DFT results

Task: estimate the DFT-r2SCAN result for Br interstitial migration in α-quartz GeO2 (path: the lowest for long-range travel along one line, charge -1) (remark: a rival form or path lies close; not checked against measurements).
Answer: energy barrier to migration with the cell volume changed hydrostatically by -1.5% 0.238 eV, energy barrier to migration with the cell volume changed hydrostatically by +1.5% 0.164 eV, activation energy for migration under -2% biaxial strain in the (001) plane 0.315 eV, activation energy for migration under +2% biaxial strain in the (001) plane 0.109 eV, lowest migration barrier over all orientations with uniaxial stress along [100] giving -1% strain 0.216 eV and lowest migration barrier over all orientations with uniaxial stress along [100] giving +1% strain 0.171 eV

Q: What does DFT-r2SCAN give for Au migration by the interstitial mechanism in theta-Al2O3 [C2/m] (path: the lowest for long-range travel along one line, charge +1) (remark: a rival form or path lies close; not checked against measurements)?
A: The energy barrier to migration with the cell volume changed hydrostatically by -1.5% is 0.431 eV, the energy barrier to migration with the cell volume changed hydrostatically by +1.5% is 0.390 eV, the activation energy for migration under -2% biaxial strain in the (001) plane is 0.430 eV, the activation energy for migration under +2% biaxial strain in the (001) plane is 0.388 eV, the migration energy at -1% strain under uniaxial stress along [100] is 0.378 eV and the migration energy at +1% strain under uniaxial stress along [100] is 0.446 eV.